Calculated properties

Within HSE, KCrAs2O7 (C2) is found to have a computed band-gap energy of 4.3 eV.